First-principles data

formula & symmetry & system & theory & remark & result \\
\hline
amorphous hydrogenated silicon carbonitride (a-SiCN:H) containing 21 at.% hydrogen (Si46N32C26H28 model) & - & reaction Si-C + H2O → Si-OH + H-C of one molecule with one Si-C bond, mean from a sample of 3 typical bonds & r²SCAN on r²SCAN+rVV10 geometries & the same calculation in r2SCAN+rVV10 missed its lab check on reaction energies; the glass is a bond-switching model; this glass's gap and easiest reactions may be those of defects; many such bonds gave no path & E(product) − E(empty glass) − E(free molecule) -0.61 eV \\
RuO(C2H5)F3 adsorbate on Ru(0001) & - & - & rev-vdW-DF2 & this method missed its lab check & formation energy E_f with respect to solid ruthenium and gaseous CH4, HF, H2O and H2 0.99 eV \\
gaseous AlBr3 & - & name: aluminium tribromide & ωB97M-V//ωB97X-D3(BJ) & - & Br 4p contribution to the hole orbital after ionisation without geometry relaxation 100 %; r_rms (ionized orbital, vertical ionization) 2.5 Å \\
CH2 adsorbed on the Si/Ti-terminated Ti5Si3(0001) surface & - & - & rev-vdW-DF2 & the program warned about an electronic state & shortest interfacial C–Ti bond, adsorbate C to surface Ti 2.10 Å; shortest interfacial H–Ti bond, adsorbate H to surface Ti 2.13 Å; intra-adsorbate C–H bond length 1.12 Å \\
intermediate in the aqueous cleavage of the Si-O bond of SiH2(OSiH3)-OSiH3 (a cluster model of hydrogen silsesquioxane) by acid hydrolysis with H3O⁺ & - & 3 further explicit waters, etchant at 1 mol/L, associative path; at this point: adduct & B3LYP-D4/C-PCM & - & silicon–oxygen separation along the bond to the leaving group 1.961 Å \\
SiH2F-H + CH3CO3H reaction (Si–H oxidation, aqueous) & - & 3 extra explicit H2O, [etchant] = 1 M, multistep oxidation pathway & PBE0-D3(BJ)/SMD//B3LYP-D4 & this method missed its lab check & maximum Gibbs energy rise from the reactants or any minimum to a later transition state at 25 °C 71.5 kJ/mol; log10 of the per-bond transition state theory rate in s⁻¹ at 25 °C in 1 M etchant 0.3 \\
single-silanol-terminated (101) surface of α-cristobalite SiO2 with a hydroxyl density of 4.9 nm⁻² & - & etch step (*O)3Si(CF3) + HF(g) → (*O)3SiF + CHF3(g) (HF replacing CF3), 1.63 nm² supercell & HSE06-D3(BJ)//r²SCAN+rVV10 & not checked against measurements & E_ads of the reactant (negative if bound) -0.66 eV; overall reaction energy (isolated reactants to isolated products) -1.80 eV; ΔE (separated reactants → adsorbed products) -2.03 eV; desorption energy E_des of the volatile product 0.22 eV \\
the gas-phase dissociative ionization e⁻ + AsO2I → AsOI + O⁺ + 2 e⁻ & - & - & CCSD(T)//ωB97X-D3(BJ) & not checked against measurements & minimum energy thermochemically required for the reaction at 0 K 16.59 eV \\
amorphous InGaZnO4 slab with an areal density of 6.9 OH per nm² & - & etch step *In + *OH + HF(g) + NH3(g) → *In-F + H2O(g) + NH3(g) (HF turning OH into H2O, with NH3 as the proton's relay, with its F going to In), surface unit cell of 1.16 nm² & HSE06-D3(BJ)//r²SCAN+rVV10 & not checked against measurements; one patch of a glass that a learned potential made; other bonds change too; the surface is metastable, as it has a lower form & overall reaction energy, separated reactants to separated products -0.26 eV \\
wurtzite GaN & P63mc & Ca on Ga's site & HSE06 & a charge may not be stable; a lower state may be missing; not checked against measurements & emission FWHM at 300 K for electron capture in charge state 0 0.46 eV \\
c-boron nitride & - & native N interstitial (N(i)), ground-state structure at each charge state q & r²SCAN & not checked against measurements & relaxation volume in charge state -1 with the Fermi level at the valence band maximum 11.7 Å3; Ω_rel for q = -1 with EF at the conduction-band minimum 11.2 Å3; lowest (most negative or least positive) strain derivative of the formation energy among defect orientations, (001) biaxial tension, charge state -1, Fermi level at the valence band maximum -602 meV/%; biaxial strain coefficient of the defect formation energy ((001) plane, tensile positive), highest value over all orientations, charge state -1, Fermi energy at the valence-band edge -148 meV/%; rate of change of the formation energy with uniaxial-stress tensile strain along [110], q = -1, Fermi energy at the valence band edge, lowest value over orientations -303 meV/%; upper limit over orientations of the formation energy vs. tensile strain slope, uniaxial stress along [110], charge -1, Fermi energy at the valence band edge -75 meV/% \\
aluminum nitride & - & Mo-on-Al substitution (Mo(Al)), defect conc. 1E20/cm3, q = +1, 2 unpaired e⁻, excl. free-carrier scattering & HSE06 (partly with r²SCAN force constants) + T-matrix and Boltzmann transport & the same calculation in r2SCAN missed its lab check on dopants that give free carriers; the defect's scattering is probably a little low; leaves out scattering by the defect's spin or reorientation & avg. phonon-defect scattering rate (ΔIFC only, f = 2 THz) 0.67 ns⁻¹; avg. phonon-defect scattering rate (ΔIFC only, f = 3 THz) 4.9 ns⁻¹; avg. phonon-defect scattering rate (ΔIFC only, f = 4 THz) 36 ns⁻¹; avg. phonon-defect scattering rate (ΔIFC only, f = 6 THz) 65 ns⁻¹; avg. phonon-defect scattering rate (ΔIFC only, f = 8 THz) 67 ns⁻¹; avg. phonon-defect scattering rate (ΔIFC only, f = 12 THz) 40 ns⁻¹ \\
splitting of adsorbed Al(CH3CH(CH2)CH3)3Br into surface-bound Al(CH3CH(CH2)CH3)3 and one bromine adatom on the aluminum-terminated (110) face of Al3Ti & - & - & optB88-vdW//rev-vdW-DF2 & this method puts whole depositions too far uphill & ΔE_rxn (species adsorbed separately) 0.11 eV \\
0.25 ML O(fcc)/Ir(111)-(2×2) & - & Cl atom (bonded to Si, and to Ir of the surface) of intact adsorbed SiMe3Cl, at a coverage of 0.98/nm² & PBEsol ΔSCF on r²SCAN+rVV10 geometries & not checked against measurements; at best metastable, as a reacted form is lower & core-level Cl 2p3/2 binding-energy shift (relative to Cl bonded to Si in gaseous SiMe3Cl, after adding the adsorbate-free surface's work function) -0.39 eV \\
antipolar orthorhombic (Pbca) HfO2 with Zr on 50% of the cation sites, with the dopants filling adjacent cation planes in turn, normal to the polar phase's c axis & - & stress-free, Hf16Zr16O64 cell & HSE06 on r²SCAN+rVV10 geometries & - & calculated E_gap (counting any defect levels) 5.59 eV \\
HCHO adsorbate on a clean TiN(100) substrate & - & molecular adsorption, coverage 0.86 nm⁻² & RPBE & - & closest bonding distance of adsorbate O to surface Ti 1.85 Å \\
the transition state in the aqueous cleavage of the Ga-N bond of Ga(OH)2(H2O)-NH2 (a cluster model of GaN) by OH⁻ & - & 3 further explicit waters, etchant at 1 mol/L, hydrolysis; at this point: Ga-N breaks & B3LYP-D4/C-PCM & - & gallium–nitrogen separation along the bond to the leaving group 2.915 Å; absolute value of the imaginary frequency 48 cm⁻¹ \\
amorphous Si3N4 film surface with NH2 and NH site densities of 4.3 and 4.3 nm⁻², respectively & - & reaction CF3COOH → C2O2F3* + H*, 1.16 nm² surface unit cell & ωB97M-V//r²SCAN+rVV10 & not checked against measurements; its edge-sharing tetrahedra may be unusually reactive; one patch of a glass that a learned potential made; the slab has a lower form & ΔE, separated reactants → adsorbed products -1.33 eV \\
a-In–Ga–Zn–O with cation ratio In:Ga:Zn = 5:1:3 & - & In atom (neighbours O at 2.03, 2.10, 2.25 and 2.26 Å; H at 1.85 Å; nearest metal Zn at 3.10 Å; 1.85 Å from the defect) at an O vacancy holding one H (charge +1; as H on metal; the missing O was bonded to 3 In and 1 Zn; nearest metals In at 1.9 Å, In at 2.5 Å, In at 2.5 Å, Zn at 2.6 Å and In at 3.3 Å) & LAK ΔSCF on r²SCAN geometries & not checked against measurements; a learned potential made the glass; includes a lasting rearrangement of the glass; without the cell's charged background, about 0.2 eV higher per unit of positive charge & In 3d XPS binding energy shift vs. the mean over In atoms in the defect-free film 0.16 eV \\
Si(111), with one H on each top Si atom & - & etch step (*Si)3SiH + Cl2(g) → (*Si)3SiCl + HCl(g) (Cl2 replacing H), 1.15 nm² cell & transition-state theory on rev-vdW-DF2//r²SCAN+rVV10 & r2SCAN+rVV10 missed its lab check on barriers; a lower path may exist & log10 of the pseudo-first-order rate constant in s⁻¹ per free site, from the gas at 1 Torr and 25 °C 1.3; log10 of the pseudo-first-order rate constant in s⁻¹ per free site, from the gas at 1 Torr and 250 °C 2.0; log10 of the pseudo-first-order rate constant in s⁻¹ per free site, from the gas at 1 Torr and 600 °C 2.6; base-10 logarithm of the forward rate constant in s⁻¹ at 25 °C, with the adsorbed state as the initial state 7.3; base-10 logarithm of the forward rate constant in s⁻¹ at 250 °C, with the adsorbed state as the initial state 9.6; base-10 logarithm of the forward rate constant in s⁻¹ at 600 °C, with the adsorbed state as the initial state 10.9 \\
gaseous GeCl3(NEt2)⁺ & - & doublet, cation of: trichloro(diethylamino)germane & ωB97X-D3(BJ) & the ion is at best metastable & zero-point energy 3.932 eV \\
an O vacancy near the interface of HfO2 on Si(001) & - & 3.2 Å into the amorphous HfO2 from interface 2, the lower (001) face of Si against HfO2, at a site bonded to 3 Hf & HSE06 & one site in one model & net spin magnetic moment in charge state +1 1 μB; shortest distance between Hf atoms on opposite sides of the vacancy, charge state +1 3.39 Å; largest Hirshfeld atomic magnetic moment, on Hf, in charge state +1 0.34 μB \\
amorphous ternary oxide containing indium and zinc in a mole ratio of 1 to 3 & - & O atom (neighbours Zn at 1.88 Å (which has 3 O), In at 2.13 Å (5 O), In at 2.26 Å (6 O), In at 2.41 Å (5 O); 2.52 Å from the defect) at an O vacancy (charge +1; the missing O was bonded to 2 In and 2 Zn; nearest metals Zn at 1.8 Å, In at 2.1 Å, Zn at 2.2 Å, In at 2.9 Å and Zn at 3.0 Å) & r²SCAN & a learned potential made the glass; it may ionize in a larger cell; this form is never the stable one in HSE06 & s-channel spin population in the atom's projector augmented-wave sphere 0.006 electrons; atomic p spin population (PAW sphere) 0.047 electrons \\
Σ43 (335)[1-10] symmetric tilt grain boundary in fcc Al & - & - & r²SCAN + Landauer transport & this method missed its lab check & area-specific resistance 0.345 fΩ m²; mean electron reflection probability 32.7 %; Landauer conductance per unit cross-sectional area 0.9460 ×10¹⁵ S/m² \\
monoclinic hafnium oxide & - & Na-on-Hf substitution (Na(Hf)), spin-polarized, total moment 1 μB at charge state 0 and 0 μB at charge state -1, not the lowest-energy structure but a metastable one at charge state 0 & DD-r²SCAN & such values missed their lab check & vertical photoluminescence energy for electron capture at charge 0 3.50 eV \\
formation of the PF3⁻ fragment ion from gas-phase Co(CO)(NO)(PF3)⁻ by neutral loss of Co(CO)(NO) & - & - & ωB97M-V//ωB97X-D3(BJ) & not checked against measurements; spin-contaminated & E_diss at 0 K 3.29 eV \\
amorphous Ta2O5 with 4.7 OH per 100 Å² of surface & - & Hf(NO3)4 adsorbed, 1.27 nm² surface unit cell & r²SCAN+rVV10 & not checked against measurements; one patch of a glass that a learned potential made; the slab has a lower form & molecular E_ads, negative for exothermic adsorption -2.49 eV \\
formation of the NH2⁻ fragment ion from gas-phase TiCl(NH2)2⁻ by neutral loss of TiCl(NH2) & - & - & ωB97M-V//ωB97X-D3(BJ) & not checked against measurements; a ground state's spin is unsure & E_diss at 0 K 3.87 eV \\
hexagonal niobium nitride & P-6m2, no. 187 & vacancy-assisted Mo migration, replacing niobium, with a niobium-site vacancy as its partner & PBEsol on r²SCAN geometries & not checked against measurements; activation energies built on it missed their lab check & energy barrier for migration parallel to [001] 3.29 eV; upper bound on the migration barrier for three-dimensional diffusion 3.57 eV; maximum saddle-point energy of the dopant-moving jumps, with the lowest dopant–vacancy pair as zero 1.67 eV \\
the Ta-terminated rock-salt TaN(111) / hcp Ru(0001) junction & - & listed from the bottom up, matched at 3:4 surface cells, strained by up to 0.2%, each crystal's close-packed rows turned from the last one's by 30° & r²SCAN & an idealized interface & interlayer spacing (between the lower TaN and the upper Ru) 2.21 Å; minimum N–Ru separation between the underlying TaN and the overlying Ru 3.63 Å; minimum Ta–Ru separation between the underlying TaN and the overlying Ru 2.45 Å \\
a-In–Ga–Zn–O with cation ratio In:Ga:Zn = 4:1:1 & - & O atom (bonded to 2 In and 1 Ga; to 2 In, 1 Ga and 1 Zn without the defect; 2.84 Å from the defect) at an O vacancy holding one H (charge +1; as H on metal; the missing O was bonded to 1 In and 2 Ga; nearest metals Ga at 1.8 Å, In at 2.3 Å, Ga at 2.7 Å, In at 3.6 Å and In at 3.6 Å) & r²SCAN & not checked against measurements; a learned potential made the glass; without the cell's charged background, about 0.2 eV higher per unit of positive charge; with the core hole its sign may differ & initial-state chemical shift of the O 1s binding energy from its mean in the defect-free film -0.30 eV; initial-state O 1s core-level binding energy shift relative to the same atom in the defect-free structure -0.19 eV \\
(01-12) InF3 & - & reaction In* + 3 F* + 3 CH4(g) → In vacancy + In(CH3)3(g) + 3 HF(g) at a top In atom (originally bonded to 6 F), surface unit cell of 1.17 nm² & rev-vdW-DF2//r²SCAN+rVV10 & r2SCAN+rVV10 missed its lab check on which materials etch & ΔE_overall per atom removed 6.83 eV \\